1. tetragonal Cu$_3$AsS$_4$, rhodium dopant on an arsenic site (Rh$_\text{As}$), 1/4 substitution: HSE (remark: doubtful: it includes the strain energy of another functional's geometry) substitution energy 0.35 eV
2. Hf$_3$Sn$_2$S$_5$Se$_5$ (space group P3m1), indium dopant on a tin site (In$_\text{Sn}$) (site 2 of 2), 1/6 substitution: rVV10 (remark: doubtful) substitution energy 0.32 eV
3. Ti$_3$Nb$_2$Ru$_5$ (space group P$\bar{1}$), hafnium dopant on a niobium site (Hf$_\text{Nb}$), 1/6 substitution: PET-OMAD-S (machine-learned potential) substitution energy -1.09 eV
4. CdI2-type tin(IV) selenide, sodium dopant on a tin site (Na$_\text{Sn}$), 1/9 substitution: MACE-MPA-0 (machine-learned potential) (remark: doubtful: it includes the strain energy of another functional's geometry) substitution energy 1.22 eV
5. η-Fe$_5$Si$_3$, aluminum dopant on an iron site (Al$_\text{Fe}$) (15-fold site), 1/20 substitution: PET-OMat-S (machine-learned potential) substitution energy 0.10 eV
6. 2H-niobium diselenide, tellurium dopant on a niobium site (Te$_\text{Nb}$), 1/8 substitution: r²SCAN (remark: doubtful: it includes the strain energy of another functional's geometry) substitution energy 4.15 eV
7. B8 aluminum arsenide, zirconium dopant on an aluminum site (Zr$_\text{Al}$), 1/18 substitution: r²SCAN+SOC (remark: doubtful: it includes the strain energy of another functional's geometry) substitution energy -1.60 eV
8. ScIn2Al2N5 (space group Imm2), Pb substituting for Al, 1 in 10: HSE substitution energy 5.75 eV
9. TaNb$_2$Ru$_5$ (space group Pbam), zirconium dopant on a tantalum site (Zr$_\text{Ta}$), 1/4 substitution: MACE-MPA-0 (machine-learned potential) substitution energy 0.18 eV
10. La$_3$Co$_2$In$_4$ (space group P3), mercury dopant on an indium site (Hg$_\text{In}$) (next to 3 In and 6 La), 1/12 substitution: mBEEF (remark: doubtful: it includes the strain energy of another functional's geometry) substitution energy -0.25 eV
11. ordered Ag$_2$Te$_{0.5}$Se$_{2.5}$ (space group I4/m), chlorine dopant on a selenium site (Cl$_\text{Se}$) (next to 5 Ag and 1 Te), 1/15 substitution: PET-OMat-S (machine-learned potential) substitution energy -1.14 eV
12. Pd$_3$Ge (space group I4/mcm), silver dopant on a palladium site (Ag$_\text{Pd}$) (13-fold site), 1/24 substitution: GGA-PBEsol substitution energy 0.70 eV
13. PdAuSn (space group I4mm), copper dopant on a gold site (Cu$_\text{Au}$), 1/9 substitution: HSE substitution energy 0.03 eV
14. ecandrewsite (zinc metatitanate), magnesium dopant on a titanium site (Mg$_\text{Ti}$), 1/8 substitution: WC (remark: doubtful: it includes the strain energy of another functional's geometry) substitution energy 6.29 eV
15. Hf$_4$ZnC$_2$Sb (space group P$\bar{6}$m2), tantalum dopant on a hafnium site (Ta$_\text{Hf}$) (site 1 of 2), 1/16 substitution: GGA-PBEsol substitution energy 0.78 eV
16. gadolinium sesquisulfide (space group Pnma), selenium dopant on a sulfur site (Se$_\text{S}$) (site 3 of 3), 1/24 substitution: r²SCAN (remark: doubtful: it includes the strain energy of another functional's geometry) substitution energy 0.51 eV